Sn$_2$ZnTi$_6$ (space group P$\bar{6}$2m, hexagonal) by DFT (PBEsol) => intrinsic resistivity at 300 K 72 μΩ·cm
YAu2 (space group I4/mmm) by DFT (PBEsol) => intrinsic resistivity at 300 K 10 μΩ·cm
VWPd2 (space group Cmmm) by DFT (r2SCAN) => intrinsic resistivity at 300 K 20 μΩ·cm
PtRhIr$_2$ (space group Pmm2, orthorhombic) by DFT (PBEsol) => intrinsic resistivity at 300 K 7 μΩ·cm
MoAs (space group P4/nmm, tetragonal) by DFT (r2SCAN) => intrinsic resistivity at 300 K 22 μΩ·cm
VZrHfN$_2$ (space group R3m, rhombohedral) by DFT (PBEsol) => intrinsic resistivity at 300 K 30 μΩ·cm
NbHfCSb (space group P6$_3$mc, hexagonal) by DFT (PBEsol) => intrinsic resistivity at 300 K 21 μΩ·cm
Sn$_4$NiPd (space group P4/mmm, tetragonal), on the lattice of PdAuSn4 by DFT (PBEsol) => intrinsic resistivity at 300 K 18 μΩ·cm
InZnAg$_2$ (space group I$\bar{4}$m2, tetragonal) by DFT (r2SCAN) => intrinsic resistivity at 300 K 11 μΩ·cm
AgAuLaGe$_2$ (space group I$\bar{4}$m2, tetragonal) by DFT (PBEsol) => intrinsic resistivity at 300 K 19 μΩ·cm
Sc3ZnGa2 (space group P4/mmm) by DFT (PBEsol) => intrinsic resistivity at 300 K 28 μΩ·cm
Sc$_2$CSe (space group P6$_3$/mmc, hexagonal) by DFT (PBEsol) (remark: doubtful) => intrinsic resistivity at 300 K 48 μΩ·cm
ZnIr$_2$Y$_3$ (space group P4/mmm, tetragonal), on the lattice of Y3Ir2Au by DFT (r2SCAN) => intrinsic resistivity at 300 K 18 μΩ·cm
CuIrLaCa (space group Amm2, orthorhombic) by DFT (PBEsol) => intrinsic resistivity at 300 K 24 μΩ·cm
TaMoRu3Rh3 (space group P-6m2) by DFT (r2SCAN) => intrinsic resistivity at 300 K 18 μΩ·cm
LuCo2BGe (space group I4mm), on the lattice of LaCo2BGe by DFT (r2SCAN) => intrinsic resistivity at 300 K 39 μΩ·cm
ZnAuCaSr (space group Amm2, orthorhombic) by DFT (PBEsol) => intrinsic resistivity at 300 K 23 μΩ·cm
In$_3$CuSr$_2$ (space group Cm, monoclinic) by DFT (PBEsol) => intrinsic resistivity at 300 K 57 μΩ·cm
SnBa$_4$P (space group P4/mmm, tetragonal) by DFT (PBEsol) (remark: doubtful) => intrinsic resistivity at 300 K 84 μΩ·cm
Ir, +1.6% uniaxial strain along [110], other dimensions held by DFT (PBEsol) => intrinsic resistivity at 300 K 5 μΩ·cm; vs measured: unstrained Ir (Fm-3m): resistivity 5.1 μΩ cm (295 K, residual resistivity subtracted)
CuPt$_2$Hf (space group P4/mmm, tetragonal) by DFT (r2SCAN) => intrinsic resistivity at 300 K 26 μΩ·cm
Al, +3.38% shear strain between [001] and [110] by DFT (PBEsol) => intrinsic resistivity at 300 K 2 μΩ·cm; vs measured: unstrained Al (fcc, Fm-3m): resistivity 2.67 μΩ cm (293 K)
InNiY$_2$ (space group P4/mmm, tetragonal) by DFT (r2SCAN) (remark: doubtful) => intrinsic resistivity at 300 K 29 μΩ·cm
SnNi$_2$Sb (space group P$\bar{6}$m2, hexagonal) by DFT (PBEsol) => intrinsic resistivity at 300 K 8 μΩ·cm